Computed values

compound; system; functional; remark; result
amorphous SiO2 with 4.1 OH per nm²; "band of the torsion of OH bonded to Si (mixed with the motion of the slab's own bonds; skeletal bend at Si bonded to four O; one mode per cell) at the reacting site after the step O-H* + SiMe3(NEt2) → O-SiMe2(NEt2)* + CH4, 1.5 nm² cell"; DFT (PBEsol); "not checked against measurements; one small patch, and a learned potential made the glass; the product may have lower forms; less sure, as it couples to atoms that were held; rough, from few k-points"; infrared intensity (per cell, summed over both in-plane directions) 280 km/mol
H–Si(111) (one Si–H bond per surface Si); "band of the umbrella of CH3 bonded to N (mixed with the antisymmetric deformation of CH3 bonded to N; 3 modes per cell) at the reacting site after the step Si-H* + Hf(NEtMe)4 → Si-Hf(NEtMe)3* + HNEtMe, cell covering 1.2 square nanometres"; r2SCAN+rVV10; "not checked against measurements; the product may have lower forms"; infrared intensity (per cell, field normal to the surface) 0.3 km/mol
β-Si3N4(0001) functionalized with NH2 at 6.0/nm² and NH at 6.0/nm²; "band of the bend of NH bonded to two Si (the lower in wavenumber of 2 such; 3 modes per cell) at the reacting site before the step N-H* + HfI4 → N-HfI3* + HI, cell covering 1.5 square nanometres"; DFT (PBEsol); "not checked against measurements; rough, from few k-points"; infrared intensity (per cell, summed over both in-plane directions) 340 km/mol